{"formula": "Y2Sc4Si6O21", "sg": "C2/m", "xc": "fully quasi-harmonic phonons in HSE06 (with r²SCAN's k-mesh correction)", "average linear thermal expansion coefficient at room temperature (HSE06, full QHA) [×10⁻⁶ K⁻¹]": 2.8}
{"formula": "BaCa4Ge2N6", "sg": "C2/m", "xc": "r2SCAN meta-GGA", "shear elastic modulus [GPa]": 38, "Young modulus [GPa]": 99}
{"formula": "HfSBr", "sg": "R3m", "xc": "optB86b-vdW", "formation enthalpy [eV atom⁻¹]": -1.38}
{"formula": "AuAlTe2", "sg": "I-42d", "xc": "r²SCAN+rVV10", "theoretical electronic band gap [eV]": 0.77}